First-principles data

| compound | system | theory | perpendicular kinetic energy E⊥ of W at 173.84 fs [eV] | perpendicular kinetic energy E⊥ of W at 231.03 fs [eV] | perpendicular kinetic energy E⊥ of W at 303.81 fs [eV] |
|---|---|---|---|---|---|
| bare WC(0001), ending in W | recoil ejection of W from the surface, kick along the outward normal to the W atom, which has 3 W-C bonds to the surface and is outermost, 0.88 nm² cell at 0 K, one trajectory after a recoil of 13.21 eV | r2SCAN molecular dynamics | 0.93 | 0.56 | 0.37 |